At the r2SCAN meta-GGA level, Ti6CuGa (Pmm2) shows a D_calc of 5.42 g/cm³, an E_hull (compound itself excluded from the hull) of 100 meV atom⁻¹, a cohesive energy Ec of 4.47 eV atom⁻¹ and a density of states at the Fermi level of 0.81 per eV per atom. According to r²SCAN+U, Fe2OF4 (Amm2) has a D_calc of 3.61 g/cm³ and an E_hull (compound itself excluded from the hull) of 65 meV atom⁻¹. At the r²SCAN+rVV10 level, rhombohedral Na2BaIn4Bi2Sb2 (R-3m, rhombohedral) shows a D_calc of 5.79 g/cm³, an E_hull (compound itself excluded from the hull) of 32 meV atom⁻¹, a cohesive energy Ec of 2.77 eV atom⁻¹ and a density of states at the Fermi level of 0.01 per eV per atom. According to r2SCAN meta-GGA, monoclinic Ru3Ge2 (P2/m, monoclinic) has a D_calc of 10.85 g/cm³, an E_hull (compound itself excluded from the hull) of 98 meV atom⁻¹, a cohesive energy Ec of 5.45 eV atom⁻¹ and a density of states at the Fermi level of 0.54 per eV per atom. According to r2SCAN meta-GGA, trigonal CuSiS (P-3m1, trigonal) (nonmagnetic calculation) has a D_calc of 3.84 g/cm³, a cohesive energy Ec of 4.08 eV atom⁻¹ and a density of states at the Fermi level of 0.056 per eV per atom. At the r²SCAN+rVV10 level, monoclinic IrTaO5 (P2_1/c, monoclinic) shows a D_calc of 9.58 g/cm³, an E_hull (compound itself excluded from the hull) of 72 meV atom⁻¹, a cohesive energy Ec of 6.23 eV atom⁻¹ and a density of states at the Fermi level of 0.33 per eV per atom. According to r²SCAN+U, monoclinic HoCoB5O10 (P2_1/c, monoclinic) has a D_calc of 4.83 g/cm³ and an E_hull (compound itself excluded from the hull) of 2 meV atom⁻¹. According to r2SCAN meta-GGA, rhombohedral Ba3(BO3)2 (R-3m, rhombohedral) (nonmagnetic calculation) has a D_calc of 4.92 g/cm³ and a cohesive energy Ec of 6.23 eV atom⁻¹. At the r²SCAN+U level, SrV2O5 (C2/c) shows a D_calc of 3.96 g/cm³ and an E_hull (compound itself excluded from the hull) of 161 meV atom⁻¹. According to r²SCAN+U, triclinic Cs2NiCoO4 (P-1, triclinic) has a D_calc of 5.20 g/cm³ and an E_hull (compound itself excluded from the hull) of 87 meV atom⁻¹. At the r2SCAN meta-GGA level, tetragonal MnAl2 (P4/nmm, tetragonal) shows a D_calc of 4.24 g/cm³, a cohesive energy Ec of 3.73 eV atom⁻¹ and a density of states at the Fermi level of 0.317 per eV per atom. At the r²SCAN+rVV10 level, tetragonal CsVSe2 (I-42d, tetragonal) shows a D_calc of 4.36 g/cm³, an E_hull (compound itself excluded from the hull) of 124 meV atom⁻¹ and a cohesive energy Ec of 3.89 eV atom⁻¹. At the r²SCAN+rVV10 level, orthorhombic In3NbS6 (Imm2, orthorhombic) shows a D_calc of 4.63 g/cm³, an E_hull (compound itself excluded from the hull) of 29 meV atom⁻¹ and a cohesive energy Ec of 4.21 eV atom⁻¹. According to r2SCAN meta-GGA, Mn3CoP (P4mm) has a D_calc of 4.90 g/cm³ and a cohesive energy Ec of 3.46 eV atom⁻¹. At the r2SCAN meta-GGA level, Ga2MoO5 (P21/c) shows a D_calc of 6.49 g/cm³, an E_hull (compound itself excluded from the hull) of 34 meV atom⁻¹, a cohesive energy Ec of 5.25 eV atom⁻¹ and a density of states at the Fermi level of 0.07 per eV per atom. According to r²SCAN+U, NaFe4In5Mo6O32 (P1) has a D_calc of 5.63 g/cm³, an E_hull (compound itself excluded from the hull) of 83 meV atom⁻¹ and a density of states at the Fermi level of 0.03 per eV per atom. According to r2SCAN meta-GGA, NiAs-type VS (P63/mmc) (no spin) has a D_calc of 5.21 g/cm³, a cohesive energy Ec of 4.82 eV atom⁻¹ and a density of states at the Fermi level of 0.73 per eV per atom. When VS (hexagonal, P63/mmc) is measured, the density is 4.89 g/cm³ (theoretical density). According to r2SCAN meta-GGA, tetragonal Sr5P2O2 (P4_2/mbc, tetragonal) has a D_calc of 4.03 g/cm³, an E_hull (compound itself excluded from the hull) of 28 meV atom⁻¹ and a cohesive energy Ec of 4.40 eV atom⁻¹. According to r2SCAN meta-GGA, orthorhombic Ga6Se (Pmna, orthorhombic) has a D_calc of 4.80 g/cm³, an E_hull (compound itself excluded from the hull) of 53 meV atom⁻¹ and a cohesive energy Ec of 2.94 eV atom⁻¹. According to r²SCAN+rVV10, rhombohedral BeAlAsTe (R3m, rhombohedral) has a D_calc of 4.37 g/cm³, an E_hull (compound itself excluded from the hull) of 18 meV atom⁻¹ and a cohesive energy Ec of 3.82 eV atom⁻¹. According to r²SCAN+rVV10, monoclinic Mo3Bi (P2/m, monoclinic) has a D_calc of 10.37 g/cm³, an E_hull (compound itself excluded from the hull) of 40 meV atom⁻¹, a cohesive energy Ec of 5.10 eV atom⁻¹ and a density of states at the Fermi level of 0.52 per eV per atom. At the r²SCAN+U level, monoclinic PtAu2CrO6 (P2, monoclinic) shows a D_calc of 9.99 g/cm³, an E_hull (compound itself excluded from the hull) of 33 meV atom⁻¹ and a density of states at the Fermi level of 0.25 per eV per atom. At the r2SCAN meta-GGA level, orthorhombic Au6AlSi (Pmc2_1, orthorhombic) shows a D_calc of 14.29 g/cm³ and a density of states at the Fermi level of 0.29 per eV per atom. At the r²SCAN+U+rVV10 level, tetragonal MoF4 (I4/m, tetragonal) shows a D_calc of 4.28 g/cm³ and an E_hull (compound itself excluded from the hull) of 10 meV atom⁻¹.